Simulation summary

DFT-HSE06 predicts that tetragonal Sr₄Cu₄SOSe₂F₄ (I4mm) has a theoretical E$_{gap}$ of 1.98 eV. PBEsol+DMFT gives Si$_\text{Fe}^{0}$ in Fe$_{4}$ScSi$_{2}$ (P4$_{2}$/mnm) (28-atom cell) a largest lasting magnetic moment of any d shell in the paramagnetic regime of 0.853 Bohr magnetons and a maximum equal-time d-shell moment of 1.907 Bohr magnetons. PET-OMAD-S (machine-learned potential) predicts that MgCu2In (P63/mmc) has a formation energy of -0.10 eV/atom. r2SCAN+D3(BJ) predicts that V$_\text{Se}^{0}$ (site 3 of 4) in Sn$_{2}$TaS$_{2}$Se$_{4}$ (P3m1) (36-atom cell) has an avg. 1NN radial relaxation around the defect (+ outward, − inward) of -0.016 angstrom and a maximum change in position of a host atom of 0.617 angstrom. DFT-PBEsol predicts that CdCaBaPAs (100) (Cmc2$_{1}$) (8.7 Å film) has a surface energy per unit area of 0.90 J/m². DFT-PBEsol gives Ga$_\text{Si}$ (site 2 of 3) in BaSi$_{6}$ (Cmcm) (1 in 36) an electronic DOS in a window of about ±0.4 eV centered on the Fermi energy of 0.307 states/eV per atom. DFT (LDA) gives Sn substituting for As in SrFe2PAs (I4mm) (1 in 5) an electronic DOS in a window of about ±0.4 eV centered on the Fermi energy of 0.722 states/eV per atom. MACE-MPA-0+D3(BJ) (machine-learned potential) gives a nanosheet of BiScSb$_{2}$Se$_{6}$ (Cm) (1 layer) an energy of cleavage of 0.41 J/m². PET-OMat-S (machine-learned potential) gives ZrTiAg (Cm) an atomic volume of 19.4 Å^3/atom. DFT-PBEsol gives V$_\text{Pd}^{0}$ (site 1 of 2) in Pd$_{3}$Pt (I4/mmm) (32-atom cell) an electronic DOS in a window of about ±0.4 eV centered on the Fermi energy of 1.632 states/eV per atom. DFT-HSE06 gives a neutral Ag vacancy (site 3 of 4) in Ag2In (P-6m2) (48-atom cell) (remark: doubtful) an electronic DOS in a window of about ±0.4 eV centered on the Fermi energy of 0.219 states/eV per atom. DFT-r2SCAN predicts that Co$_{6}$Mn$_{5}$Si (Immm) has an electronic DOS in a window of about ±0.4 eV centered on the Fermi energy of 0.577 states/eV per atom, a spin polarization around the Fermi energy of 71.87 % and a highest spin moment of any atom of 3.142 Bohr magnetons. DFT-PBEsol gives Co$_{2}$FeSi (Fm$\bar{3}$m) a cell parameter a of 5.545 angstrom, a calculated density of 7.862 g/cm³, an average nearest-neighbor distance ⟨d$_{NN}$⟩ of 2.401 angstrom and a mean interatomic distance between silicon and its 8 nearest neighbouring atoms of 2.401 angstrom. Experimentally, it has a = 5.64 Å (bulk). DFT-r2SCAN gives Sn$_{3}$SiGe (Imm2) a theoretical E$_{gap}$ of 0.00 eV. DFT-PBEsol predicts that Cd$_\text{S}^{0}$ in CdYb$_{2}$S$_{4}$ (I4$_{1}$/amd) (28-atom cell, from the pure elements) (remark: doubtful: a label or description may not fit the structure that was computed) has a formation energy E$_{f}$ of 1.07 eV. DFT (LDA) gives Hg$_{2}$GeSiP$_{4}$ (I$\bar{4}$) an orientationally averaged effective hole mass (harmonic average) of 0.162 m₀, a G$_{H}$ of 43.74 GPa, a VRH-averaged elastic modulus E of 112.7 GPa, a stiffness matrix element C11 of 129.7 GPa, a stiffness matrix element C12 of 71.12 GPa and a stiffness matrix element C13 of 70.02 GPa. DFT-r2SCAN gives a neutral Sn vacancy (site 2 of 3) in Sn5STe4 (C2/m) (30-atom cell) an avg. 1NN radial relaxation around the defect (+ outward, − inward) of -0.005 angstrom and a maximum change in position of a host atom of 0.267 angstrom. DFT-r2SCAN gives S$_\text{N}$ in Yb$_{2}$CN$_{2}$O$_{2}$ (P$\bar{3}$m1) (1 in 8) (remark: doubtful) an electronic DOS in a window of about ±0.4 eV centered on the Fermi energy of 3.130 states/eV per atom. rMS-RPBEl gives IrRuCa$_{2}$O$_{6}$ (C2/m) (remark: doubtful: it includes the strain energy of another functional's geometry) an energy of mixing ΔE$_{mix}$ (reference states: CaIrO$_{3}$ and CaRuO$_{3}$, both in space group Cmcm) of -9.323 meV per atom. DFT-r2SCAN predicts that Cd$_\text{Al}$ (next to 2 Al, 3 Mg and 6 Zr) in AlZrMg (P$\bar{6}$2m) (1 in 9) has a cell parameter a of 7.925 angstrom, a length of lattice vector c of 3.321 angstrom, an avg. dopant–NN distance (11 neighbors) of 3.046 angstrom and a relative change in mean atomic volume of 0.947 %. PET-OMat-S (machine-learned potential) gives Ni$_{2}$CeSi$_{2}$ (100) (I4/mmm) (6.0 Å film) a surface energy per unit area of 1.51 J/m². DFT-PBEsol predicts that Tl$_\text{Br}^{0}$ in CdTlAsBr$_{6}$ (P312) (27-atom cell, from the pure elements) has a formation energy E$_{f}$ of 1.85 eV. DFT-r2SCAN gives ZnPt$_{6}$La$_{2}$ (0001) (P$\bar{3}$m1) (6.1 Å film) (remark: doubtful) a work function φ of 4.60 eV. DFT-r2SCAN predicts that O substituting for P (6-fold site) in MgFe6P4 (P-6m2) (1 in 12) (remark: doubtful: the cells may be in different spin or electronic states, so their differences needn't come from the stated change) has an electronic DOS in a window of about ±0.4 eV centered on the Fermi energy of 0.571 states/eV per atom, a total spin moment m$_{s}$ of the cell of 23.79 Bohr magnetons and a highest spin moment of any atom of 2.688 Bohr magnetons.